Computed values

Q: What does DFT (r2SCAN) give for RbHg2InTe4 (space group I222)?
A: The CBM effective mass is 0.27 mₑ.

Task: estimate the DFT-PBEsol result for a Br_{Se} center in Hg2SeTe (space group No. 115) (sublattice concentration 1/8).
Answer: substitution energy -0.18 eV

Q: What does DFT-PBEsol give for Pt3NiO8 (space group No. 166)?
A: The calculated lowest direct bandgap is 0.602 eV.

Task: estimate the hybrid DFT (HSE06) result for a (110)-oriented surface of Tl5Br4I (space group No. 139) (10.0 Å thick).
Answer: calculated energy gap 3.04 eV

Task: estimate the SOGGA result for Ag substituting for Ir (8-fold site) in Hf4Ir3Cu (space group I4/mmm) (1 in 12) (remark: doubtful: it includes the strain energy of another functional's geometry).
Answer: substitution energy 2.14 eV

Task: estimate the hybrid DFT (HSE06) result for Nb substituting for Zr (next to 2 C and 4 N) in HfZrCN (space group P4mm) (1 in 12).
Answer: substitution energy 1.40 eV

Q: What does DFT (r2SCAN) give for a (101)-oriented surface of TiRu3Al2 (space group No. 123) (11.4 Å thick)?
A: The average nearest-neighbor distance ⟨d_NN⟩ is 2.529 Å, the separation of the film's two opposite outermost atomic planes is 10.14 Å and the shortest interatomic distance d_min is 2.471 Å.

Task: estimate the DFT-PBEsol result for a neutral V_{In} center (6-fold site) in CaMg6In4 (space group No. 187) (supercell size: 33 atoms).
Answer: N(E) within ~0.4 eV of E_F 0.380 states/eV per atom

Task: estimate the hybrid DFT (HSE06) result for a neutral Br vacancy in Na4BrI3 (space group Pm-3m) (32-atom cell).
Answer: calculated maximum gap around the Fermi energy 3.787 eV, calculated energy of the lowest unoccupied state relative to the highest occupied state 0.339 eV, total magnetization of the cell 1 μB and maximum spin magnetic moment on a single atom 0.008 μB

Q: What does hybrid DFT (HSE06) give for RuIr5 (space group No. 65)?
A: The N(E) within ~0.2 eV of E_F is 0.667 states/eV per atom.

Q: What does hybrid DFT (HSE06) give for a slab cut parallel to the (101) plane of HfTiSi (approximately 10 Å thick, indexed in the ordered unit cell, with Zr on the outermost Ti sites)?
A: The calculated energy gap is 0.00 eV.

Task: estimate the HISS result for a sheet of InAlCl6 (space group C2) (3 layers).
Answer: valence band maximum below the vacuum level 9.50 eV